Calculated properties

[r²SCAN+rVV10] ordered Nb0.25Ta0.75 (space group P4/mmm), lattice parameters set to NbMo3 values: average DOS within approximately ±0.2 eV of the Fermi level = 1.146 states/eV per atom, mean Fermi speed = 6.073 10⁵ m/s
[DFT-PBEsol] NiAs-type RhBi (space group P63/mmc): average DOS within approximately ±0.2 eV of the Fermi level = 0.606 states/eV per atom, mean Fermi speed = 6.443 10⁵ m/s
[DFT-PBEsol] TaWCo4 (space group Cmmm), on the lattice of TaWMo4: average DOS within approximately ±0.2 eV of the Fermi level = 1.259 states/eV per atom, spin polarisation near the Fermi level = -48.56 %, maximum site-projected spin moment = 1.042 Bohr magnetons
[DFT-r2SCAN] Mg2ScZrAu2Cu2 (space group P-4m2): average DOS within approximately ±0.2 eV of the Fermi level = 0.546 states/eV per atom
[DFT-r2SCAN] CrNi3S4 (space group P-43m): average DOS within approximately ±0.2 eV of the Fermi level = 1.065 states/eV per atom
[r²SCAN-L] AuInAg2 (space group P4mm): average DOS within approximately ±0.2 eV of the Fermi level = 0.332 states/eV per atom
[vdW-DF3-opt1] TiAuIn2 (space group P4/mmm): average DOS within approximately ±0.2 eV of the Fermi level = 0.563 states/eV per atom, mean Fermi speed = 4.187 10⁵ m/s
[HSEsol] RhCuTe4 (space group P2/m), uniaxial strain ε = +1.6% along [100]: average DOS within approximately ±0.2 eV of the Fermi level = 0.233 states/eV per atom
[r²SCAN+rVV10] HfCo2B2 (space group I4/mmm): average DOS within approximately ±0.2 eV of the Fermi level = 0.328 states/eV per atom
[DFT-HSE06] ZrTi2W (space group P4/mmm): average DOS within approximately ±0.2 eV of the Fermi level = 1.202 states/eV per atom, mean Fermi speed = 3.558 10⁵ m/s
[HSEsol] NbW (space group Fd-3m): average DOS within approximately ±0.2 eV of the Fermi level = 0.633 states/eV per atom, mean Fermi speed = 7.660 10⁵ m/s
[DFT-HSE06] Nb2W5 (space group R-3m): average DOS within approximately ±0.2 eV of the Fermi level = 0.321 states/eV per atom
[vdW-DF3-opt1] WNbMoAl (space group P4mm): average DOS within approximately ±0.2 eV of the Fermi level = 0.895 states/eV per atom
[optB88-vdW] HfTiSe2Te2 (space group P2/m), -1% uniaxial strain along [010]: average DOS within approximately ±0.2 eV of the Fermi level = 0.282 states/eV per atom, E(ε) − E(0) = 0.536 meV per atom, uniaxial stress σ (positive in tension) = -0.779 GPa
[DFT-HSE06] VPd3 (space group Pm-3m) (remark: not the ground state): average DOS within approximately ±0.2 eV of the Fermi level = 0.708 states/eV per atom, spin polarisation near the Fermi level = 35.16 %, maximum site-projected spin moment = 2.197 Bohr magnetons
[DFT-PBEsol] FePt5 (space group Cmmm): average DOS within approximately ±0.2 eV of the Fermi level = 0.983 states/eV per atom, spin polarisation near the Fermi level = -16.85 %, Voigt–Reuss–Hill shear modulus = 95.00 GPa, E_VRH = 254.9 GPa, maximum site-projected spin moment = 3.267 Bohr magnetons, Poisson's ratio (Hill) = 0.341
[DFT-r2SCAN] TiMoGe4 (space group F222): average DOS within approximately ±0.2 eV of the Fermi level = 0.411 states/eV per atom, directionally averaged bare plasma frequency = 3.025 eV, product of resistivity and electron mean free path, averaged over directions = 22.46 10⁻¹⁶ Ω m²
[DFT-HSE06] ZrZn5 (space group Cmmm): average DOS within approximately ±0.2 eV of the Fermi level = 0.301 states/eV per atom, Voigt–Reuss–Hill shear modulus = 51.41 GPa, E_VRH = 129.5 GPa, Poisson's ratio (Hill) = 0.260, speed of sound (longitudinal, polycrystalline) = 4.706 km/s, transverse sound velocity vt of the polycrystalline aggregate = 2.680 km/s
[DFT-r2SCAN] Nb3AlC (space group Pm-3m): average DOS within approximately ±0.2 eV of the Fermi level = 1.276 states/eV per atom
[DFT-r2SCAN] NbNi2 (space group Immm), (001) plane strained biaxially by +3.6%: average DOS within approximately ±0.2 eV of the Fermi level = 0.697 states/eV per atom, mean Fermi speed = 3.610 10⁵ m/s, E(ε) − E(0) = 34.49 meV per atom, mean in-plane normal stress in the tension-positive convention = 11.42 GPa
[PBEsol+SOC] MnAu5 (space group P-62m), at a pressure of 6 GPa: average DOS within approximately ±0.2 eV of the Fermi level = 0.423 states/eV per atom, maximum site-projected spin moment = 3.942 Bohr magnetons, maximum magnitude of the site-projected orbital moment = 0.066 Bohr magnetons
[DFT-HSE06] Pd3Cu2In (space group P-6m2): average DOS within approximately ±0.2 eV of the Fermi level = 0.641 states/eV per atom
[DFT (LDA)] NbSe4 (space group P4/mcc): average DOS within approximately ±0.2 eV of the Fermi level = 0.273 states/eV per atom
[DFT-HSE06] PdAu4Sn (space group C2/m), (010) plane strained biaxially by +2.25%: average DOS within approximately ±0.2 eV of the Fermi level = 0.272 states/eV per atom